Q: What does a collision-limit estimate on ωB97M-V//PBE0-D3(BJ) give for the gas-phase reaction Hf(OMe)3(SMe) → Hf(OMe)3 + SMe (remark: not checked against measurements)?
A: The log10 of an upper bound on the high-pressure rate constant in s⁻¹ (200 °C) is -21.9, the log10 of an upper bound on the high-pressure rate constant in s⁻¹ (300 °C) is -14.7 and the log10 of an upper bound on the high-pressure rate constant in s⁻¹ (400 °C) is -9.7.

Task: estimate the result of a collision-limit estimate on CCSD(T)//PBE0-D3(BJ) for the gas-phase reaction Ga(SiH3)3 → Ga(SiH3)2 + SiH3 (remark: not checked against measurements).
Answer: log10 of an upper bound on the high-pressure rate constant in s⁻¹ (200 °C) -12.1, log10 of an upper bound on the high-pressure rate constant in s⁻¹ (300 °C) -6.7 and log10 of an upper bound on the high-pressure rate constant in s⁻¹ (400 °C) -2.9

Q: What does a collision-limit estimate on ωB97M(2)//PBE0-D3(BJ) give for the gas-phase reaction AlMeCl2(NMe3) → AlMeCl2 + NMe3 (remark: not checked against measurements)?
A: The log10 of an upper bound on the high-pressure rate constant in s⁻¹ (200 °C) is 1.9, the log10 of an upper bound on the high-pressure rate constant in s⁻¹ (300 °C) is 4.9 and the log10 of an upper bound on the high-pressure rate constant in s⁻¹ (400 °C) is 6.9.

Task: estimate the result of a collision-limit estimate on ωB97M(2)//PBE0-D3(BJ) for the gas-phase reaction Ta(SiH3)F4 → TaF4 + SiH3 (remark: not checked against measurements).
Answer: log10 of an upper bound on the high-pressure rate constant in s⁻¹ (200 °C) -7.2, log10 of an upper bound on the high-pressure rate constant in s⁻¹ (300 °C) -2.8 and log10 of an upper bound on the high-pressure rate constant in s⁻¹ (400 °C) 0.2

Q: What does a collision-limit estimate on CCSD(T)//PBE0-D3(BJ) give for the gas-phase reaction WCl5(NMe2) → WCl5 + NMe2 (remark: not checked against measurements; spin-orbit coupling is treated only roughly)?
A: The log10 of an upper bound on the high-pressure rate constant in s⁻¹ (300 °C) is -0.4 and the log10 of an upper bound on the high-pressure rate constant in s⁻¹ (400 °C) is 2.5.

Q: What does a collision-limit estimate on r²SCAN-D4//PBE0-D3(BJ) give for the gas-phase reaction Mg(Me-amd)2 → Mg(Me-amd) + Me-amd (Me-amd: N,N'-dimethylacetamidinato) (remark: not checked against measurements)?
A: The log10 of an upper bound on the high-pressure rate constant in s⁻¹ (200 °C) is -24.2, the log10 of an upper bound on the high-pressure rate constant in s⁻¹ (300 °C) is -16.3 and the log10 of an upper bound on the high-pressure rate constant in s⁻¹ (400 °C) is -10.8.

Task: estimate the result of a collision-limit estimate on CCSD(T)//PBE0-D3(BJ) for the gas-phase reaction CoCp(chd) → CoCp + chd (chd: 1,3-cyclohexadiene) (remark: not checked against measurements; a large T1 diagnostic; the program warned about an electronic state).
Answer: log10 of an upper bound on the high-pressure rate constant in s⁻¹ (200 °C) -14.8, log10 of an upper bound on the high-pressure rate constant in s⁻¹ (300 °C) -8.7 and log10 of an upper bound on the high-pressure rate constant in s⁻¹ (400 °C) -4.5

Q: What does a collision-limit estimate on ωB97M(2)//PBE0-D3(BJ) give for the gas-phase reaction AlCp3 → AlCp2 + Cp (remark: not checked against measurements)?
A: The log10 of an upper bound on the high-pressure rate constant in s⁻¹ (200 °C) is -9.5, the log10 of an upper bound on the high-pressure rate constant in s⁻¹ (300 °C) is -4.3 and the log10 of an upper bound on the high-pressure rate constant in s⁻¹ (400 °C) is -0.6.

Q: What does a collision-limit estimate on ωB97M(2)//PBE0-D3(BJ) give for the gas-phase reaction Ge(iPr-amd)2 → Ge(iPr-amd) + iPr-amd (iPr-amd: N,N'-diisopropylacetamidinato) (remark: not checked against measurements)?
A: The log10 of an upper bound on the high-pressure rate constant in s⁻¹ (400 °C) is -1.4.

Task: estimate the result of a collision-limit estimate on PBE0-D3(BJ) for the gas-phase reaction Os(CO)5 → Os(CO)4 + CO (remark: not checked against measurements).
Answer: log10 of an upper bound on the high-pressure rate constant in s⁻¹ (200 °C) -1.4, log10 of an upper bound on the high-pressure rate constant in s⁻¹ (300 °C) 2.0 and log10 of an upper bound on the high-pressure rate constant in s⁻¹ (400 °C) 4.4

Task: estimate the result of a collision-limit estimate on ωB97M-V//PBE0-D3(BJ) for the gas-phase reaction Ir(C5Me5)(CO)2 → Ir(CO)2 + C5Me5 (remark: not checked against measurements; spin-orbit coupling is treated only roughly).
Answer: log10 of an upper bound on the high-pressure rate constant in s⁻¹ (200 °C) -22.6, log10 of an upper bound on the high-pressure rate constant in s⁻¹ (300 °C) -15.3 and log10 of an upper bound on the high-pressure rate constant in s⁻¹ (400 °C) -10.2

Q: What does a collision-limit estimate on PBE0-D3(BJ) give for the gas-phase reaction Cr(iPr-amd)3 → Cr(iPr-amd)2 + iPr-amd (iPr-amd: N,N'-diisopropylacetamidinato) (remark: not checked against measurements)?
A: The log10 of an upper bound on the high-pressure rate constant in s⁻¹ (300 °C) is -1.8 and the log10 of an upper bound on the high-pressure rate constant in s⁻¹ (400 °C) is 1.8.

Q: What does a collision-limit estimate on CCSD(T)//PBE0-D3(BJ) give for the gas-phase reaction Re(SiH3)(CO)5 → Re(CO)5 + SiH3 (remark: not checked against measurements)?
A: The log10 of an upper bound on the high-pressure rate constant in s⁻¹ (200 °C) is -13.9, the log10 of an upper bound on the high-pressure rate constant in s⁻¹ (300 °C) is -8.3 and the log10 of an upper bound on the high-pressure rate constant in s⁻¹ (400 °C) is -4.4.

Q: What does a collision-limit estimate on r²SCAN-D4//PBE0-D3(BJ) give for the gas-phase reaction Y(C5Me5)3 → Y(C5Me5)2 + C5Me5 (remark: not checked against measurements)?
A: The log10 of an upper bound on the high-pressure rate constant in s⁻¹ (200 °C) is 2.0.

Q: What does a collision-limit estimate on PBE0-D3(BJ) give for the gas-phase reaction Cu(nacnac)(NH3) → Cu(nacnac) + NH3 (nacnac: N,N'-dimethyl-2,4-pentanediiminato) (remark: not checked against measurements)?
A: The log10 of an upper bound on the high-pressure rate constant in s⁻¹ (200 °C) is 9.0, the log10 of an upper bound on the high-pressure rate constant in s⁻¹ (300 °C) is 10.4 and the log10 of an upper bound on the high-pressure rate constant in s⁻¹ (400 °C) is 11.3.

Task: estimate the result of a collision-limit estimate on r²SCAN-D4//PBE0-D3(BJ) for the gas-phase reaction TaCpCl4 → TaCpCl3 + Cl (remark: not checked against measurements).
Answer: log10 of an upper bound on the high-pressure rate constant in s⁻¹ (200 °C) -19.3, log10 of an upper bound on the high-pressure rate constant in s⁻¹ (300 °C) -13.0 and log10 of an upper bound on the high-pressure rate constant in s⁻¹ (400 °C) -8.5